First-principles data

the gas-phase oxidative addition Ir(CH2CHCH2)(CO)2 + HCl → IrH(CH2CHCH2)Cl(CO)2 by ωB97M-V//ωB97X-D3(BJ) -> Eckart transmission coefficient for the highest-energy transition state at 100 °C 1.3, Eckart transmission coefficient for the highest-energy transition state at 200 °C 1.2, Eckart transmission coefficient for the highest-energy transition state at 300 °C 1.1, Eckart transmission coefficient for the highest-energy transition state at 400 °C 1.1
the gas-phase protolysis MoO2Br2 + H2O2 → MoO2(OOH)Br + HBr by ωB97M-V//ωB97X-D3(BJ) -> Eckart transmission coefficient for the highest-energy transition state at 100 °C 1.4, Eckart transmission coefficient for the highest-energy transition state at 200 °C 1.2, Eckart transmission coefficient for the highest-energy transition state at 300 °C 1.1, Eckart transmission coefficient for the highest-energy transition state at 400 °C 1.1
gas-phase protolysis Mo(N(CH3)2)4 + CH3OH → Mo(N(CH3)2)3(CH3O) + HN(CH3)2 by ωB97M-V//ωB97X-D3(BJ) -> Eckart transmission coefficient for the highest-energy transition state at 100 °C 1.7, Eckart transmission coefficient for the highest-energy transition state at 200 °C 1.4, Eckart transmission coefficient for the highest-energy transition state at 300 °C 1.3, Eckart transmission coefficient for the highest-energy transition state at 400 °C 1.2
gas-phase reaction Hf(N(CH3)2)3Cp + Si(OH)(NH2)3 → Hf(OSi(NH2)3)(N(CH3)2)3 + CpH, second reactant: a molecular model of a silanol on nitride; surface modeled: silicon nitride by ωB97M-V//ωB97X-D3(BJ) (remark: another of the model's groups binds in the highest saddle, which may lie too low) -> Eckart transmission coefficient for the highest-energy transition state at 100 °C 3.3, Eckart transmission coefficient for the highest-energy transition state at 200 °C 2.1, Eckart transmission coefficient for the highest-energy transition state at 300 °C 1.7, Eckart transmission coefficient for the highest-energy transition state at 400 °C 1.5
vapor-phase conversion of MoO₂Cl₂ and Zn(C₂H₅)₂ into MoO₂(C₂H₅)Cl and Zn(C₂H₅)Cl by exchange of ligands by ωB97M-V//ωB97X-D3(BJ) -> Eckart transmission coefficient for the highest-energy transition state at 100 °C 1, Eckart transmission coefficient for the highest-energy transition state at 200 °C 1, Eckart transmission coefficient for the highest-energy transition state at 300 °C 1, Eckart transmission coefficient for the highest-energy transition state at 400 °C 1
gas-phase abstraction Rh(acac)(cod) + H → Rh(cyclo[CH2CH2CHCHCH2CHCHCH])(acac) + H2, acac: acetylacetonate, cod: 1,5-cyclooctadiene by ωB97M-V//ωB97X-D3(BJ) -> Eckart transmission coefficient for the highest-energy transition state at 100 °C 3.1, Eckart transmission coefficient for the highest-energy transition state at 200 °C 2, Eckart transmission coefficient for the highest-energy transition state at 300 °C 1.6, Eckart transmission coefficient for the highest-energy transition state at 400 °C 1.4
the gas-phase reaction MoO2Br2 + cyclo[CH2SiH2CH2SiH2] → MoO2(CH2SiH2CH2SiH2Br)Br, second reactant: a molecular model of a carbosilane ring of two Si; surface modeled: a low-k organosilicate by ωB97M-V//ωB97X-D3(BJ) -> Eckart transmission coefficient for the highest-energy transition state at 100 °C 1, Eckart transmission coefficient for the highest-energy transition state at 200 °C 1, Eckart transmission coefficient for the highest-energy transition state at 300 °C 1, Eckart transmission coefficient for the highest-energy transition state at 400 °C 1
vapor-phase conversion of RuF₅ and Si₂H₆ into RuHF₄ and SiH₃SiH₂F by exchange of ligands by ωB97M-V//ωB97X-D3(BJ) -> Eckart transmission coefficient for the highest-energy transition state at 100 °C 1, Eckart transmission coefficient for the highest-energy transition state at 200 °C 1, Eckart transmission coefficient for the highest-energy transition state at 300 °C 1, Eckart transmission coefficient for the highest-energy transition state at 400 °C 1
gas-phase abstraction Pt(MeCp)(CH3)3 + NH2 → Pt(cyclo[C(CH2)CHCHCHCH])(CH3)3 + NH3 by ωB97M-V//ωB97X-D3(BJ) -> Eckart transmission coefficient for the highest-energy transition state at 100 °C 8.2, Eckart transmission coefficient for the highest-energy transition state at 200 °C 3.6, Eckart transmission coefficient for the highest-energy transition state at 300 °C 2.4, Eckart transmission coefficient for the highest-energy transition state at 400 °C 1.9
gas-phase reaction SiCl(CH3)3 + SiF(OH)(OSiH3)2 → Si(CH3)3(OSiF(OSiH3)2) + HCl, second reactant: a molecular model of a silanol beside a fluoride; surface modeled: silica by ωB97M-V//ωB97X-D3(BJ) -> Eckart transmission coefficient for the highest-energy transition state at 100 °C 1, Eckart transmission coefficient for the highest-energy transition state at 200 °C 1, Eckart transmission coefficient for the highest-energy transition state at 300 °C 1, Eckart transmission coefficient for the highest-energy transition state at 400 °C 1
vapor-phase conversion of HfI₄ and SiH₂Cl₂ into HfClI₃ and SiH₂ClI by exchange of ligands by ωB97M-V//ωB97X-D3(BJ) -> Eckart transmission coefficient for the highest-energy transition state at 100 °C 1, Eckart transmission coefficient for the highest-energy transition state at 200 °C 1, Eckart transmission coefficient for the highest-energy transition state at 300 °C 1, Eckart transmission coefficient for the highest-energy transition state at 400 °C 1
the gas-phase protolysis SiF4 + HCOOH → SiF3OCHO + HF by ωB97M-V//ωB97X-D3(BJ) -> Eckart transmission coefficient for the highest-energy transition state at 100 °C 1, Eckart transmission coefficient for the highest-energy transition state at 200 °C 1, Eckart transmission coefficient for the highest-energy transition state at 300 °C 1, Eckart transmission coefficient for the highest-energy transition state at 400 °C 1
gas-phase insertion pathway from WOF₄ + SiCl₂ to WO(SiCl₂F)F₃ by ωB97M-V//ωB97X-D3(BJ) -> Eckart transmission coefficient for the highest-energy transition state at 100 °C 1, Eckart transmission coefficient for the highest-energy transition state at 200 °C 1, Eckart transmission coefficient for the highest-energy transition state at 300 °C 1, Eckart transmission coefficient for the highest-energy transition state at 400 °C 1
homogeneous gas reaction OsO₄ + Si₂H₆ → OsO₂(SiH₃O)₂ (addition route) by ωB97M-V//ωB97X-D3(BJ) -> Eckart transmission coefficient for the highest-energy transition state at 100 °C 1.1, Eckart transmission coefficient for the highest-energy transition state at 200 °C 1.1, Eckart transmission coefficient for the highest-energy transition state at 300 °C 1.1, Eckart transmission coefficient for the highest-energy transition state at 400 °C 1
gas-phase oxidative addition Ru(acac)2(CO) + HCl → RuH(acac)2Cl(CO), acac: acetylacetonate by ωB97M-V//ωB97X-D3(BJ) -> Eckart transmission coefficient for the highest-energy transition state at 100 °C 1, Eckart transmission coefficient for the highest-energy transition state at 200 °C 1, Eckart transmission coefficient for the highest-energy transition state at 300 °C 1, Eckart transmission coefficient for the highest-energy transition state at 400 °C 1
gas-phase abstraction Ru(CH2CHCHCH2)(PhEt) + H → Ru(cyclo[C(CHCH3)CHCHCHCHCH])(CH2CHCHCH2) + H2, PhEt: ethylbenzene by ωB97M-V//ωB97X-D3(BJ) -> Eckart transmission coefficient for the highest-energy transition state at 100 °C 3.6, Eckart transmission coefficient for the highest-energy transition state at 200 °C 2.2, Eckart transmission coefficient for the highest-energy transition state at 300 °C 1.7, Eckart transmission coefficient for the highest-energy transition state at 400 °C 1.5